Crystal & Case & Method & Remark & E(adsorbed products) − E(separated reactants) [eV] & Reaction energy including product desorption, relative to the separated reactants [eV] \\
\hline
amorphous HfO2 surface with an OH density of 6.7 nm⁻² & reaction O-H* + Hf(MeCp)2Me2 → O-Hf(MeCp)2Me* + CH4 (Hf(MeCp)2Me2 = dimethylbis(methylcyclopentadienyl)hafnium) at a full inhibitor layer of acetylacetone (enol) (bound by Hacac + OH* → C5H7O2* + H2O; 3.3 per nm²), less one molecule per cell,, slab cell with a surface area of 1.19 nm² & HSE06-D3(BJ)//r²SCAN+rVV10 & not checked against measurements; a surface atom is drawn up, over an unknown barrier; one patch of a glass that a learned potential made & -1.08 & -0.97 \\